{"formula": "Cu", "sg": "Fm-3m", "case": "free-standing 1.14 nm thick (110) film, 9 atomic layers, with 5.5 F atoms/nm² adsorbed in an ordered layer on the top face", "xc": "PBEsol on rescaled r2SCAN geometries", "remark": "this method missed its lab check on elements' work functions", "work function (mean of the top and bottom faces) [eV]": 5.40}
{"formula": "polar orthorhombic (Pca21) ZrO2 with N on 1.56% of the anion sites and H on 1.56% of the anion sites", "case": "stress-free, Zr32O62NH cell, single domain, axis 1 the long one and 3 along the polarization as counted from fluorite", "xc": "DFT-LDA", "remark": "not checked against measurements", "piezoelectric constant e33 [C/m²]": -1.58, "piezoelectric constant e31 [C/m²]": -1.09, "piezoelectric constant e32 [C/m²]": -1.64, "piezoelectric constant e15 [C/m²]": -0.17, "piezoelectric constant e24 [C/m²]": 0.72}
{"formula": "4H-SiC", "case": "Mg_Si-C_i associate, Si k-site, spin moment 1 μB at q = +1, 0 μB at q = 0, not the ground-state structure at q = 0 but a metastable one", "xc": "HSE", "remark": "it has rearranged away from the named sites; such values missed their lab check", "relaxation energy (charge +1, from the geometry of charge 0) [eV]": 0.75, "Huang Rhys factor (charge +1, from the geometry of charge 0)": 14, "effective phonon energy (charge +1, along the +1/0 configuration coordinate) [meV]": 50, "relaxation energy (charge 0, from the geometry of charge +1) [eV]": 0.65, "Huang Rhys factor (charge 0, from the geometry of charge +1)": 12, "effective phonon energy (charge 0, along the +1/0 configuration coordinate) [meV]": 50}
{"formula": "aqueous conversion of [Mn(C2H3O2)(OH)(H2O)4] (distorted octahedral, sextet, ligand bound by 1 carboxyl O) to [Mn(C2H3O2)(OH)(H2O)3] (octahedral, sextet, ligand bound by 2 carboxyl O)", "case": "balanced by liquid water; ligand, in any protonation state: acetate", "xc": "PBE0-D3(BJ)/SMD//B3LYP-D4 with no outer waters", "remark": "not checked against measurements", "standard Gibbs energy change at 25 °C [kJ/mol]": -11.7}
{"formula": "antipolar orthorhombic (Pbca) HfO2 with Ti on 6.25% of the cation sites", "case": "clamped to the polar phase's (001) plane at +1% biaxial strain, in its own lowest orientation, one quasi-random Hf30Ti2O64 cell", "xc": "r²SCAN", "remark": "not checked against measurements", "energy relative to the polar Pca21 film [meV per formula unit]": -10.6}
{"formula": "non-crystalline In-Zn oxide of metal composition In:Zn = 2:1", "case": "O atom (bonded to 4 In; 3.68 Å from the defect) at interstitial H (charge +1; as a hydroxyl; nearest metals Zn at 2.4 Å, Zn at 2.5 Å, Zn at 2.5 Å, In at 2.8 Å and Zn at 2.9 Å)", "xc": "r²SCAN", "remark": "not checked against measurements; a learned potential made the glass; without the cell's charged background, about 0.2 eV higher per unit of positive charge; with the core hole its sign may differ", "initial-state O 1s binding-energy shift (relative to its element's mean in the defect-free film) [eV]": -0.32, "initial-state O 1s binding-energy shift (relative to the same atom without the defect) [eV]": 0.05}
{"formula": "amorphous Al2O3 with an areal OH density of 7.2 groups/nm²", "case": "reaction O-H* + AlMe3 → O-AlMe2* + CH4 (first ligand exchange), in-plane supercell area 1.11 nm²", "xc": "transition-state theory on RPBE//r2SCAN+rVV10", "remark": "r2SCAN+rVV10 missed its lab check on barriers; one patch of a glass that a learned potential made", "log10 of the rate constant of crossing the barrier in s⁻¹ (from the adsorbed state, 100 °C)": 8.7, "log10 of the rate constant of crossing the barrier in s⁻¹ (from the adsorbed state, 200 °C)": 9.6, "log10 of the rate constant of crossing the barrier in s⁻¹ (from the adsorbed state, 300 °C)": 10.1, "log10 of the rate constant of crossing the barrier in s⁻¹ (from the adsorbed state, 400 °C)": 10.5}
{"formula": "bulk MnCl2", "sg": "R-3m", "case": "etch reaction MnCl2(s) + 2 CH3OH(g) → Mn(OCH3)2(g) + 2 HCl(g)", "xc": "r2SCAN+rVV10", "overall reaction energy per atom removed [eV]": 4.06}
{"formula": "α-cristobalite SiO2(101) with 4.9 single silanols per nm²", "case": "reaction O-H* + V(NMe2)4 → O-V(NMe2)3* + HNMe2 (first ligand exchange), 1.63 nm² cell", "xc": "r2SCAN+rVV10", "Bader charge of the reacting O atom at the transition state [e]": -1.54, "Bader charge of the reacting H atom at the transition state [e]": 0.58, "Bader charge of the reacting V atom at the transition state [e]": 1.90, "Bader charge of the reacting N atom at the transition state [e]": -1.19}
{"formula": "YAl3N4", "sg": "Cm", "case": "Pt on Y's site, an ordered alloy", "xc": "HSE", "distance from the Pt atom to its nearest neighbour, N (charge -1) [Å]": 1.96, "displacement of the Pt atom from the lattice site (charge -1) [Å]": 0.61, "distance from the Pt atom to its nearest neighbour, N (charge -2) [Å]": 2.03, "displacement of the Pt atom from the lattice site (charge -2) [Å]": 0.62, "distance from the Pt atom to its nearest neighbour, N (charge -3) [Å]": 2.05, "displacement of the Pt atom from the lattice site (charge -3) [Å]": 0.72}
{"formula": "low-k organosilicate glass (SiCOH) with a 1:3 CH3:Si ratio (Si30C10O55H30 supercell)", "case": "reaction Si-O + CH3OH → Si-OCH3 + H-O of one molecule with one Si-O bond, a single typical 1.64 Å bond between the attacked Si (bound to 3 O, 1 C) and the leaving O (bound to 2 Si, bond angle 132°)", "xc": "r2SCAN+rVV10", "remark": "the glass is a bond-switching model", "computed gap of the cell at Γ (before the molecule comes) [eV]": 6.16, "computed gap of the cell at Γ (with the molecule beside it, before it reacts) [eV]": 5.29, "computed gap of the cell at Γ (at the transition state) [eV]": 5.52, "computed gap of the cell at Γ (in the product) [eV]": 6.03}
{"formula": "Al2O3 on the As-terminated In0.5Ga0.5As(001) surface", "case": "As atom (bonded to 1 H at 1.51 Å, 1 Al at 2.45 Å, 1 Ga at 2.53 Å and 1 In at 2.66 Å; bonded to the added H; 1.4 Å into the In0.5Ga0.5As from the interface) at a regular As-As bond with added 2 H (charge +2; 1.1 Å into the In0.5Ga0.5As from the interface) in a stack", "xc": "HSE06 ΔSCF", "remark": "atoms' shifts narrowly missed their lab check; one small model of the interface; the alloy is an ordered stand-in; atoms move off their sites", "core-level As 3d binding-energy shift (relative to the same atom without the defect) [eV]": 0.81}
{"formula": "GaP (F-43m) with Cd on 6.25% of the Ga sites (1.5×10²¹ cm⁻³)", "case": "periodic array of neutral dopants, at the undoped r2SCAN lattice, no spin-orbit coupling", "xc": "TASK on r2SCAN geometries", "remark": "the same calculation in HSE06 missed its lab check", "computed change in the band gap on doping (between the host-like band edges) [eV]": -0.075}
{"formula": "amorphous In-Ga-Zn-O (In:Ga:Zn = 5:1:3)", "case": "In atom (bonded to 6 O at 2.10 to 2.33 Å), pristine structure from quench run 6", "xc": "HSE06 on r2SCAN geometries", "remark": "such values missed their lab check, which had only other elements; a learned potential made the glass", "quadrupole coupling C_Q of ¹¹⁵In [MHz]": 169}
{"formula": "previously adsorbate-free (110) face of rutile-structure SnO2 in which 2 fluorine atoms take the place of each of 3.1 oxygen atoms per nm²", "case": "removal of one surface atom as SnF4(g), 1.29 nm² slab cell", "xc": "r2SCAN+rVV10", "remark": "not checked against measurements; an upper bound; sensitive to the slab's thickness", "removal energy (at the easiest site found, with any ligands taken from the surface) [eV]": 6.71}
{"formula": "bare AlN(10-10)", "case": "surface N atom (bonded to 3 Al, and to Si of the adsorbate; 0.2 Å above the adsorbate-free surface's top heavy atom) beside reacted SiMe3(NHSiMe3) (split into C5H16NSi2 (on Al and N) and CH3 (on Al)), coverage 0.59 per nm²", "xc": "r2SCAN on r2SCAN+rVV10 geometries", "remark": "other products may be lower", "Bader charge of N (ground state) [e]": -2.38, "Bader charge of N (with the core hole, counting its charge) [e]": -1.77}